At the r²SCAN+U level, Sr(VO)2(PO4)2 in Fdd2, No. 43 shows an elastic constant (C44) of 60.9 GPa, an elastic constant (C55) of 98.2 GPa and an elastic constant (C66) of 68.8 GPa.
At the DFT-r2SCAN level, BaAg2SiSeS3 in P1 shows an elastic constant (C11) of 68.4 GPa, an elastic constant (C12) of 33.7 GPa, an elastic constant (C13) of 31.9 GPa, an elastic constant (C22) of 64.3 GPa, an elastic constant (C23) of 33.1 GPa and an elastic constant (C33) of 82.0 GPa.
According to DFT-r2SCAN, TaPt3 intermetallic in P21/m, No. 11 has an elastic constant (C46) of -11.8 GPa.
According to DFT-r2SCAN, CuGa intermetallic in C2/m, No. 12 has an elastic constant (C46) of 0.6 GPa.